Calculations on vacant O site near the boundary between non-crystalline Al2O3 and non-crystalline InGa3Zn2O8 (layer: amorphous InGa3Zn2O8, distance from interface 2: 2.8 Å, bonded atoms: 3 Ga + 1 Zn) with TASK (remark: one site in one model; the glass itself may hold the carrier; a lower structure may be missing; the same calculation in HSE06 missed its lab check) yield a Fermi level above the amorphous InGa3Zn2O8 VBM at which charge states +2 and 0 have equal formation energy of 2.30 eV.
With r2SCAN, we obtain for InP (F-43m) (in uniaxial strain normal to (110), lateral lattice held) an In-P bond length (most elongated bond of this type) under a tensile strain of 0% of 2.558 Å, an In-P bond length (most elongated bond of this type) under a tensile strain of 1.2% of 2.572 Å, an In-P bond length (most elongated bond of this type) under a tensile strain of 3% of 2.594 Å, an In-P bond length (most elongated bond of this type) under a tensile strain of 6% of 2.634 Å, an In-P bond length (most elongated bond of this type) under a tensile strain of 9% of 2.679 Å and an In-P bond length (most elongated bond of this type) under a tensile strain of 12% of 2.728 Å.
With harmonic transition-state theory on RPBE//rev-vdW-DF2, we obtain for the reaction Mo(N(CH3)2)3* → Mo(N(CH3)2)2* + N(CH3)2* on Mo(111) a log10 k_fwd (s⁻¹) at 200 °C of 13.0, a log10 k_fwd (s⁻¹) at 300 °C of 13.0, a log10 k_fwd (s⁻¹) at 400 °C of 13.0 and a common logarithm of the rate constant of the back reaction in s⁻¹ per site, at 300 °C and unit coverages of 7.1.
With r2SCAN, we obtain for an O vacancy holding one H in amorphous In-Zn oxide (In:Zn = 1:5) (mean over sites) (remark: a learned potential made the glass; not checked against measurements) a reaction energy (eV/H) for vacancy filling from gaseous H2, empty q = 0, filled q = +1, Fermi level pinned at the CBM, negative = favorable of -0.91 eV and a reaction energy (eV/H) for vacancy filling from gaseous H2, empty q = +2, filled q = +1, Fermi level pinned at the CBM, negative = favorable of -0.27 eV.
With r²SCAN+rVV10, we obtain for Zn/Mo co-substituted wurtzite GaN with cation-site fractions of 6.25% Zn and 2.08% Mo (relaxed lattice parameters and positions (zero stress), one Ga44Zn3MoN48 SQS, no configurational averaging) (remark: not checked against measurements) a static dielectric constant perpendicular to c at fixed strain of 10.28 and a c-axis static dielectric constant, strain-clamped of 11.82.
Calculations on gaseous Fe(Me-amd)3 (Me-amd: N,N'-dimethylacetamidinato) with ωB97M(2)//PBE0-D3(BJ) (remark: a ground state's spin is unsure) yield an energy of the doublet relative to the sextet of -67.1 kJ/mol and an energy of the quartet relative to the sextet of 12.0 kJ/mol.
Calculations on benzotriazole adsorbed on Ru(0001), with a quarter layer of O in hcp hollows (2×2) (molecularly adsorbed at 0.99 per nm²) with rev-vdW-DF2 yield a shortest bond from adsorbate N to surface Ru of 2.06 Å.
With r²SCAN+rVV10, we obtain for a single Ti adatom on a pseudomorphic Ti overlayer one atomic layer thick on Ta(110) (remark: not checked against measurements; functionals disagree on its spin; the added element's arrangement is assumed) an E_a for hopping along the fast-diffusion direction of 0.154 eV.
Calculations on a Ga atom (neighbours O at 1.82, 1.90, 1.94 and 1.96 Å; H at 1.78 Å; nearest metal Zn at 3.11 Å; 1.78 Å from the defect) at interstitial H (charge 0; as H on metal; nearest metals Ga at 1.8 Å, Zn at 2.6 Å, Zn at 2.7 Å, Ga at 2.7 Å and In at 3.1 Å) in amorphous oxide with a metal composition of In:Ga:Zn = 5:1:6 with HSE06 on r²SCAN geometries (remark: a learned potential made the glass; this method's Ga and In couplings were 30 to 70% too small in two measured radicals; the isotropic part lacks core polarization; this form is never the stable one in HSE06) yield an isotropic component of the ⁶⁹Ga hyperfine coupling tensor of -147 MHz, a ⁶⁹Ga hyperfine tensor eigenvalue closest to zero of -118 MHz, an intermediate-magnitude principal value of the ⁶⁹Ga hyperfine tensor of -159 MHz and a principal ⁶⁹Ga HFCC (largest in magnitude) of -163 MHz.
Calculations on an O atom (bonded to 4 In; 3.84 Å from the defect) at interstitial H (charge -1; as a hydroxyl; nearest metals In at 2.6 Å, In at 2.6 Å, In at 2.8 Å, In at 2.9 Å and In at 3.0 Å) in amorphous oxide with a metal composition of In:Ga:Zn = 10:1:1 with r2SCAN (remark: such values missed their lab check; a learned potential made the glass; it may ionize in a larger cell; metals trap two of the electrons, and in HSE06 such forms are almost never as stable as charge +1; includes a lasting rearrangement of the glass) yield a ¹⁷O quadrupolar coupling constant C_Q of 3.19 MHz and an EFG asymmetry parameter η of 0.87.
Calculations on a Zn atom (bonded to 4 O; 3.72 Å from the defect) at interstitial H (charge -1; as a hydroxyl; nearest metals Zn at 2.4 Å, Zn at 2.5 Å, Zn at 2.6 Å, In at 2.8 Å and Zn at 3.1 Å) in amorphous oxide with a metal composition of In:Ga:Zn = 1:1:2 with LAK on r²SCAN geometries (remark: such values missed their lab check; a learned potential made the glass; it may ionize in a larger cell; metals trap two of the electrons, and in HSE06 such forms are almost never as stable as charge +1) yield a QCC C_Q for Zn-67 of -13.8 MHz.
With HSE06, we obtain for NbNiAs (Pnma) (r2SCAN-relaxed structure, b < a < c) a specific Sharvin conductance, (001) plane of 0.142 ×10¹⁵ S/m², a specific Sharvin conductance, (100) plane of 0.134 ×10¹⁵ S/m², a specific Sharvin conductance, (010) plane of 0.136 ×10¹⁵ S/m², a specific Sharvin conductance, (110) plane of 0.138 ×10¹⁵ S/m², a specific Sharvin conductance, (101) plane of 0.144 ×10¹⁵ S/m² and a specific Sharvin conductance, (011) plane of 0.138 ×10¹⁵ S/m².